Computed values

Within r²SCAN, the (321) facet of Sm3Au3Sb4 (space group I-43d, cubic) (remark: may be polar) is found to have a γ_surf of 1.0 J/m².